According to r2SCAN+rVV10//rev-vdW-DF2, MoCp(CO)2(NO) adsorbed on Mo(110) precovered with 4.6 H per nm² (supercell area of 1.75 nm²) (remark: the same calculation in rev-vdW-DF2 missed its lab check on clean surfaces; an adsorbed state may be short-lived; it may split as it lands) has a change in adsorption energy relative to the clean surface (positive = weaker binding) of 0.04 eV.
According to RPBE//rev-vdW-DF2, H$_2$ on Ru(0001) with 7.9 preadsorbed O atoms per nm² (supercell area of 1.02 nm²) (remark: the same calculation in rev-vdW-DF2 missed its lab check on clean surfaces; it may split as it lands) has a change in adsorption energy relative to the clean surface (positive = weaker binding) of 0.16 eV.